Simulation summary

Formula & Space group & Case & Theory & Remark & Calculated smallest direct gap [eV] \\
\hline
C$_{10}$H$_{10}$Br$_{4}$N$_{2}$Zn & P2$_{1}$/c & - & HSE06+D3(BJ) & - & 2.861 \\
GeSi$_{5}$ & C222 & (001) plane strained biaxially by +3% & GW (G0W0 from HSE06) & - & 0.865 \\
AlIn$_{6}$As$_{6}$P & R3m & - & hybrid DFT (HSE06) & - & 0.755 \\
Rb$_{3}$KIn$_{4}$Sb$_{4}$H$_{4}$ & R3m, #160 & - & hybrid DFT (HSE06) & - & 1.393 \\
HfGa2F8 & C2/m & - & GW (G0W0 from r2SCAN) & - & 7.430 \\
CrCu$_{2}$S$_{4}$ & I-42m & - & r2SCAN+rVV10 & - & 0.713 \\
lead zinc tungstate (Pb$_{2}$ZnWO$_{6}$) & I4/m & under an applied pressure of 12 GPa & DFT (PBEsol) & - & 2.435 \\
SnZnLi$_{2}$ & F-43m & - & DFT (r2SCAN) & doubtful: the gap is so narrow that the bands may be crossed or inverted & 1.065 \\
cubic potassium hexabromotellurate & Fm-3m & uniaxial [001] strain of -3% & evGW@r2SCAN & - & 4.086 \\
MgCs$_{4}$As$_{2}$ & R-3m & - & HSE12s & - & 1.217 \\
C$_{3}$H$_{5}$N$_{3}$O$_{4}$ & Cc & under an applied pressure of 1.5 GPa & mBJ & - & 4.615 \\
Ag$_{5}$F$_{4}$I & I4/m & (001) plane strained biaxially by +2.25% & M08-SO & - & 4.896 \\
Rb$_{2}$KCs$_{3}$Se$_{6}$ & Imm2 & - & DFT (PBEsol) & - & 1.448 \\
Ta$_{2}$BaSe$_{2}$S$_{4}$ & Cm & under an applied pressure of 1 GPa & r2SCAN0 & - & 2.674 \\
Cu3NbS4 & P-43m & on the lattice of Cu3VS4 & optB88-vdW & - & 2.087 \\
HgCd$_{2}$Mg$_{2}$Te$_{5}$ & Cm & +2% biaxial strain parallel to (001), zero out-of-plane strain & DFT (PBEsol) & - & 0.789 \\